PBEsol run on Ga5AlP6 (space group Cm), [001], [010] shear strain component = +2.25% finished: electron effective mass = 0.38 electron masses